C54 TiGe2 was studied in GGA-PBE (remark: doubtful: it includes the strain energy of another functional's geometry), where its enthalpy of formation equals -0.4 eV atom⁻¹. MgGeO3 (C2/m) was studied in revPBE (remark: doubtful: it includes the strain energy of another functional's geometry), where its enthalpy of formation equals -1.9 eV atom⁻¹. In the lab, MgGeO3 (phase not stated) shows a formation enthalpy of -1208.3 kJ/mol (298 K). CoPtNi2Si4 (P21/m) was studied in optB86b-vdW (remark: doubtful: it includes the strain energy of another functional's geometry), where its enthalpy of formation equals -0.5 eV atom⁻¹. HfMo (Cmmm) was studied in SevenNet-l3i5 (machine-learned potential), where its enthalpy of formation equals 0.0 eV atom⁻¹. Within PW91, GaAlNAs (Pmc21) (remark: doubtful: it includes the strain energy of another functional's geometry) is found to have an enthalpy of formation of -0.5 eV atom⁻¹. Within r²SCAN, LuNi2B2C (I4/mmm) is found to have an enthalpy of formation of -0.6 eV atom⁻¹. Within PET-OMAD-S (machine-learned potential), NbMo2S6 (Cm) (remark: doubtful: it includes the strain energy of another functional's geometry) is found to have an enthalpy of formation of -1.0 eV atom⁻¹. Within LAK, La3YZr4O14 (R-3m) (remark: doubtful: it includes the strain energy of another functional's geometry) is found to have an enthalpy of formation of -3.9 eV atom⁻¹.